Calculated properties

Crystal  Symmetry  Case  Functional  Result  lab value
HgMg3Te4  P-43m  -  HSE  unit-cell edge length a 6.488 Å; theoretical density 4.767 g/cm^3; nearest-neighbor distance averaged over all atoms 2.803 Å; shortest Mg–X distance (X in the first shell) 2.797 Å; maximum distance from Mg to its first-shell neighbors 2.797 Å  -
SnSrO3  Cmcm  under uniaxial strain of +0.8% in the [100] direction  r²SCAN  unit-cell edge length a 3.213 Å; unit-cell parameter b 10.76 Å; lattice constant c 7.702 Å; theoretical density 6.347 g/cm^3; nearest-neighbor distance averaged over all atoms 2.172 Å; shortest Sr–X distance (X in the first shell) 2.493 Å  unstrained SnSrO3 (perovskite, Pnma): density 6.434 g/cm³ (from unit-cell volume)
GaIn2AsSb2  P3m1  -  r²SCAN  unit-cell edge length a 4.432 Å; lattice constant c 21.76 Å; theoretical density 5.543 g/cm^3; nearest-neighbor distance averaged over all atoms 2.679 Å  -
Ag8SF6  R-3  -  r²SCAN  unit-cell edge length a 9.147 Å; lattice constant c 9.887 Å; theoretical density 7.017 g/cm^3; nearest-neighbor distance averaged over all atoms 2.210 Å  -
Cs2Ni3Se4  Fmmm  -  HSE  unit-cell edge length a 6.213 Å; unit-cell parameter b 10.56 Å; lattice constant c 15.23 Å; theoretical density 5.037 g/cm^3; nearest-neighbor distance averaged over all atoms 2.618 Å  -
GaInAg2SeTe3  P1  P = 2 GPa  HSE  unit-cell edge length a 6.247 Å; unit-cell parameter b 6.315 Å; lattice constant c 7.446 Å; theoretical density 6.015 g/cm^3; nearest-neighbor distance averaged over all atoms 2.569 Å; shortest Ga–X distance (X in the first shell) 2.422 Å  -
IrAsTe  Pmn21  -  GGA-PBEsol  unit-cell edge length a 3.930 Å; unit-cell parameter b 5.021 Å; lattice constant c 6.177 Å; theoretical density 10.75 g/cm^3; nearest-neighbor distance averaged over all atoms 2.514 Å; As–neighbour distance averaged over the 4 closest atoms 2.536 Å  IrAsTe (pyrite-type derivative): density 11.19 g/cm³ (298 K, X-ray density)
In3ZrHf2  Cmmm  -  r²SCAN  unit-cell edge length a 4.406 Å; unit-cell parameter b 13.23 Å; lattice constant c 4.436 Å; theoretical density 10.18 g/cm^3; nearest-neighbor distance averaged over all atoms 3.108 Å  -